Computed values

HSE06 ΔSCF on r2SCAN+rVV10 geometries gives a surface Si atom (bonded to 3 Si, and to O of the adsorbate; level with the adsorbate-free surface's top heavy atom) beside reacted acetic acid (turned into C2H5O2 (with H from the slab, on Si)) on H-terminated Si(110) (one H per top-layer Si atom) (adsorbed at a surface density of 0.80 × 10¹⁴ per cm²) (remark: other products may be lower) a Si 2p3/2 core ionization energy (relative to the vacuum level of the surface with no adsorbate, calibrated using one experimental peak) of 104.75 eV and a XPS chemical shift of Si 2p3/2 from the substrate component of 0.79 eV.